Simulation summary

ωB97M-V//ωB97X-D3(BJ) predicts that gaseous IrCl2(OH) (name: dichloro(hydroxo)iridium) has a Ir 5d share of the extra electron's orbital in the relaxed anion of 71 %, a Cl 3p share of the extra electron's orbital in the relaxed anion of 14 %, a Ir 6s share of the extra electron's orbital in the relaxed anion of 9 % and a root-mean-square radius of the extra electron's orbital in the relaxed anion of 1.5 Å.
transition-state theory with Eckart tunneling on ωB97M-V//ωB97X-D3(BJ) predicts that the gas-phase ligand exchange MoO2I2 + SiH(CH3)3 → MoH(O)2I + SiI(CH3)3 (remark: not checked against measurements) has a log10 of the rate constant in cm³ molecule⁻¹ s⁻¹ (100 °C, high-pressure limit) of -26.5, a log10 of the rate constant in cm³ molecule⁻¹ s⁻¹ (200 °C, high-pressure limit) of -24.1, a log10 of the rate constant in cm³ molecule⁻¹ s⁻¹ (300 °C, high-pressure limit) of -22.5 and a log10 of the rate constant in cm³ molecule⁻¹ s⁻¹ (400 °C, high-pressure limit) of -21.4.
PBEsol predicts that vacancy-mediated Sn diffusion on the Ga sublattice in beta-Ga2O3 (path: the lowest for long-range travel along one line, charge -2) (remark: depends on the cell's size; not checked against measurements) has a lowest principal value of the saddle's elastic dipole less the ground state's orientation average (positive if it expands the crystal) of -6.9 eV, a middle principal value of the saddle's elastic dipole less the ground state's orientation average (positive if it expands the crystal) of 2.2 eV and a highest principal value of the saddle's elastic dipole less the ground state's orientation average (positive if it expands the crystal) of 13.4 eV.
scalar-relativistic r2SCAN gives the C–Au pair (neutral atoms, isolated) (lowest electronic state found, relative to the separated-atom limit) (remark: not checked against measurements) an interaction energy (1.1 Å apart) of 25.64 eV, an interaction energy (1.2 Å apart) of 13.61 eV, an interaction energy (1.3 Å apart) of 6.215 eV, an interaction energy (1.4 Å apart) of 1.722 eV, an interaction energy (1.5 Å apart) of -0.922 eV and an interaction energy (1.6 Å apart) of -2.388 eV.
ωB97X-D3(BJ) gives gaseous MoSF4 (name: tetrafluorosulfidomolybdenum) a Hirshfeld charge on the Mo atom of 0.95 e, a Hirshfeld charge on the S atom of -0.06 e and a Hirshfeld charge on each F atom of -0.22 e.
transition-state theory on optB88-vdW//r2SCAN+rVV10 gives the reaction [C6H5N]H* + HfCp2Me2 → [C6H5N]Hf(C5H5)2Me* + CH4 (HfCp2Me2 = bis(cyclopentadienyl)dimethylhafnium) at a full inhibitor layer of aniline (bound by aniline → C6H6N* + ½ H2; 2.0 per nm²) on bare (110) face of tungsten (lateral cell area 1.48 nm², under 10 Pa of gas) (remark: not checked against measurements; with estimated vibrations) a Arrhenius activation energy of the reaction from the adsorbed state (250 °C) of 0.64 eV, a log10 of the rate constant of the reaction from the adsorbed state in s⁻¹ (250 °C) of 3.8, a log10 of the reverse rate constant in s⁻¹ (250 °C) of -6.8, a log10 of the rate constant of desorption of the gaseous product in s⁻¹ (250 °C) of 11.7 and a log10 of the reaction probability per collision (250 °C) of -5.2.
r2SCAN-D4/SMD//B3LYP-D4 with no outer waters and a literature proton hydration energy predicts that the ionization of [Fe(C2H3O2)(H2O)5]²⁺ in water to H⁺ and the conjugate base [Fe(C2H3O2)(OH)(H2O)4]⁺ (ligand, in any protonation state: acetate) (remark: the same calculation in ωB97M-V/SMD missed its lab check; the method's mean absolute error on like measurements is 4.0 log units) has a pKa at 25 °C of -1.9.
ωB97M-V/SMD//B3LYP-D4 with 12 explicit outer waters predicts that the reaction [MoO2(O2)(H2O)2](aq) ⇌ [MoO2(O2)(OH)]⁻(aq) + H2O + H⁺(aq) (ligand, in any protonation state: peroxide) (remark: this method missed its lab check; the method's mean absolute error on like measurements is 1.6 log units) has a pKa at 25 °C of 2.3 and a standard Gibbs energy of reaction at 25 °C of 13.0 kJ/mol.